Crystal; System; Theory; Remark; Result
clean TiN(100) surface; "reaction C4H7O* + H2 → butanal + H* at a full inhibitor layer of butanal (bound by butanal → C4H7O* + ½ H2; 5.6 per nm²), 1.78 nm² cell"; r2SCAN+rVV10; this method missed its lab check on layers' densities and losses; "activation barrier from the adsorbed state 0.85 eV; energy of the transition state with respect to the separated reactants 0.73 eV; reaction energy with the products still adsorbed, referenced to the separated reactants 0.52 eV; ΔE_r for non-interacting reactants going to non-interacting products 1.76 eV; gaseous product desorption energy 1.24 eV"
clean ruthenium (0001) surface; "reaction Rh(acac)3 → C15H20O6Rh* + H* (by C-H scission; Rh(acac)3 = tris(acetylacetonato)rhodium), 1.57 nm² cell, gas at 10 Pa"; transition-state theory on r2SCAN+rVV10; "this method missed its lab check on sticking probabilities; crowded by its periodic images; the adsorbed molecule has a nearly broken bond; with estimated vibrations"; "E_a(from adsorbed state, 250 °C) in the Arrhenius rate law 1.02 eV; log10 of the frequency factor for reaction of the adsorbed molecule in s⁻¹ at 250 °C 12.9; log10 of the forward rate constant from the adsorbed state (s⁻¹) at 250 °C 3.1"
non-crystalline HfO2 with 6.7 surface OH groups per square nanometer; "reaction O-H* + HfCl4 → O-HfCl3* + HCl at a full inhibitor layer of 1,2-ethanedithiol (bound by ethanedithiol + OH* → C2H5S2* + H2O; 3.3 per nm²), 1.19 nm² cell"; ωB97M-V//r2SCAN+rVV10; "not checked against measurements; an unconfirmed saddle; one patch of a glass that a learned potential made"; "energy of the transition state with respect to the separated reactants -0.10 eV; activation barrier from the adsorbed state 1.16 eV; transition-state energy difference between the inhibited and uninhibited surfaces (inhibited − uninhibited, each at its best site) 1.50 eV"
methylated amorphous SiO2 (a model of SiOCH), with 2.8 Si-CH3 and 1.4 OH per nm²; reaction O-H* + SiH(NMe2)3 → O-SiH(NMe2)2* + HNMe2 (SiH(NMe2)3 = tris(dimethylamino)silane), 1.45 nm² cell; optB88-vdW//r2SCAN+rVV10; "not checked against measurements; one patch of a glass that a learned potential made; the slab may have a lower form"; "reaction energy with the products still adsorbed, referenced to the separated reactants -1.61 eV; gaseous product desorption energy 0.49 eV"
clean copper (111) surface; reaction Ru(acac)2(CO)2 → Ru(acac)(CO)2* + acac* (Ru(acac)2(CO)2 = bis(acetylacetonato)dicarbonylruthenium), 1.48 nm² cell, gas at 10 Pa; transition-state theory on optB88-vdW//r2SCAN+rVV10; "r2SCAN+rVV10 missed its lab check on sticking probabilities; a higher saddle may lie on the way"; log10 k_r (reverse reaction, k_r in s⁻¹) at 250 °C 8.2
clean tungsten (110) surface; "reaction [C4H11O3Si]H* + Hf(NMe2)4 → [C4H11O3Si]Hf(NMe2)3* + HNMe2 (Hf(NMe2)4 = tetrakis(dimethylamido)hafnium) at a full inhibitor layer of butyltrihydroxysilane (bound by Si(nBu)(OH)3 → SiC4H11O3* + ½ H2; 5.4 per nm²), 1.48 nm² cell"; rev-vdW-DF2//r2SCAN+rVV10; "not checked against measurements; from a constrained structure, not a true saddle"; "energy of the transition state with respect to the separated reactants 3.53 eV; activation barrier from the adsorbed state 4.02 eV"